DFT results

PBE+D3 run on indium monotelluride (InTe), 2D slab, two layers, turned 180°, Te over Te finished: ionization energy = 5.19 eV